Simulation summary

Formula & Symmetry & Functional & Result \\
\hline
Sr2Mg7 & R-3m & r2SCAN & average volume per atom 29.1 A^3/atom \\
GdY$_3$O$_6$ & C2, #5 & HSE06 & calculated band gap 5.48 eV \\
Sr$_2$La$_3$PaN$_6$ & C2/m, #12 & r2SCAN & m$_e$* 0.66 m_0 \\
Ca$_2$Au$_2$In$_3$Ga & Cm, #8 & r2SCAN & unscreened Drude plasma frequency ħω_p 4.53 eV; lowest of the three principal unscreened plasma energies 4.15 eV; energy of the lowest-lying plasmon 11.60 eV; localized surface plasmon resonance quality factor −ε$_1$/ε$_2$ at 633 nm 0.11; solar absorptivity of the opaque material 39 %; VLT (10 nm film) 21 % \\
HgICl$_2$ & P-1, #2 & r2SCAN+rVV10 & m$_e$* 0.11 m_0 \\
Cu$_6$Zn$_5$Ga & Cmmm, #65 & r2SCAN & R(450 nm) 52 %; R(550 nm) 45 %; R(633 nm) 76 %; R(650 nm) 82 % \\
Sr$_2$MnPaO$_6$ & I4/mmm, #139 & r2SCAN+U & hole effective mass in the ab plane 3.9 m_0; m$_h$* along c 0.58 m_0 \\
GdTa$_4$O$_{12}$ & Pm, #6 & r2SCAN & m*$_{DOS}$ (electrons) 2.9 m_0; conduction band effective density of states N$_c$ at 300 K 1.2e+20 cm^-3; ΔE to next CB (same spin) 2.97 eV; separation between the spin-up and spin-down conduction band minima 3.04 eV; effective mass of holes 4.7 m_0; hole density-of-states effective mass 3.9 m_0 \\
SrLuCuTe3 & Cmcm & r2SCAN & electronic band gap at the r2SCAN level without SOC 0.86 eV \\
Ba$_5$Sr$_5$Bi$_6$ & Amm2, #38 & r2SCAN+rVV10 & average volume per atom 40.8 A^3/atom \\
BaIn$_2$As$_2$ & P2/m, #10 & r2SCAN+rVV10 shifted to the HSE06 gap & long-wavelength index of refraction 3.44; high-frequency relative permittivity 11.9; n(589 nm) 4.28; long-wavelength birefringence 0.139; optical birefringence at 589 nm 0.282; photon energy at which the direct absorption coefficient reaches 1 μm⁻¹ 1.04 eV \\
LaMg11Ni & C2/m & r2SCAN & single-crystal elastic constant C44 43.6 GPa; single-crystal elastic constant C55 26.7 GPa; single-crystal elastic constant C66 18.4 GPa; single-crystal elastic constant C15 3.1 GPa; single-crystal elastic constant C25 -5.8 GPa; single-crystal elastic constant C35 2.2 GPa \\
MgCu$_2$Ga & Fm-3m, #225 & r2SCAN & Cu–Ga nearest-neighbor distance 2.61 Å; Mg–Cu nearest-neighbor distance 2.61 Å \\
GdYCF$_2$ & P3m1, #156 & r2SCAN & magnetic moment 0.00 μ_B/atom \\
La$_8$RuAu$_2$C & P-1, #2 & r2SCAN & average volume per atom 30.3 A^3/atom \\
GdBi$_3$Cr$_4$O$_{12}$ & Pm, #6 & r2SCAN+U & modulus of the Gd atomic spin moment with SO coupling 6.84 μ_B; modulus of the Cr atomic spin moment with SO coupling 2.39 μ_B; total spin moment (SOC included) 6.97 μB per formula unit \\
Ni$_2$Pt & C2/m, #12 & r2SCAN & magnetic moment 0.65 μ_B/atom \\
LaCuAl2Si & I4mm & r2SCAN & imaginary part of the dielectric constant due to interband transitions at 0.5 eV 90; imaginary part of the dielectric constant due to interband transitions at 0.75 eV 42; imaginary part of the dielectric constant due to interband transitions at 1 eV 36; imaginary part of the dielectric constant due to interband transitions at 1.25 eV 36; imaginary part of the dielectric constant due to interband transitions at 1.5 eV 25; imaginary part of the dielectric constant due to interband transitions at 2 eV 20 \\
Hf$_2$PS$_2$ & R-3m, #166 & r2SCAN+rVV10 & R(450 nm) 25 %; R(550 nm) 35 %; R(633 nm) 48 %; R(650 nm) 47 % \\
VW$_2$Mo & Immm, #71 & r2SCAN & compression modulus 279 GPa \\
Dy2Mn3Cu9P7 & P-6 & r2SCAN & imaginary part of the dielectric constant due to interband transitions at 0.5 eV 15; imaginary part of the dielectric constant due to interband transitions at 0.75 eV 15; imaginary part of the dielectric constant due to interband transitions at 1 eV 19; imaginary part of the dielectric constant due to interband transitions at 1.25 eV 19; imaginary part of the dielectric constant due to interband transitions at 1.5 eV 21; imaginary part of the dielectric constant due to interband transitions at 2 eV 22 \\
TiNbSbO$_6$ & P-1, #2 & r2SCAN & m$_e$* 3.30 m_0 \\
Ti$_2$NbV$_2$B$_6$ & Cmmm, #65 & r2SCAN & free-carrier plasma frequency 3.18 eV; root-mean-square Fermi velocity 3.99 ×10⁵ m/s; ρ·λ 20.8 ×10⁻¹⁶ Ω m²; minimum unscreened plasma frequency 2.64 eV; largest principal value of ω$_p$ 3.74 eV; best-axis ρλ 15.9 ×10⁻¹⁶ Ω m² \\
HfZrRu$_2$ & Fm-3m, #225 & r2SCAN & Bader partial charge averaged over Hf sites 1.55 e; Bader partial charge averaged over Zr sites 1.58 e; Bader partial charge averaged over Ru sites -1.56 e \\